Computed values

Formula, System, Theory, Remark, ¹¹⁵In isotropic hyperfine coupling constant [MHz], Smallest-magnitude principal value of the ¹¹⁵In hyperfine tensor [MHz], Principal ¹¹⁵In hyperfine coupling constant of intermediate magnitude [MHz], ¹¹⁵In hyperfine coupling tensor principal component (largest in magnitude) [MHz]
amorphous InGaZnO4 with a low mass density of 4.75 g cm⁻³, "In atom (neighbours O at 2.09, 2.10, 2.15, 2.19 and 2.23 Å; nearest metal Ga at 2.99 Å; 4.68 Å from the defect) at an O vacancy holding one H (charge 0; as H on metal; the missing O was bonded to 1 In, 1 Ga and 1 Zn; nearest metals Zn at 1.7 Å, Ga at 1.9 Å, In at 2.8 Å, Ga at 3.2 Å and Zn at 3.7 Å)", LAK on r2SCAN geometries, not checked against measurements; a learned potential made the glass; it may ionize in a larger cell; the isotropic part lacks core polarization; this form is never the stable one in HSE06, 198, 197, 198, 200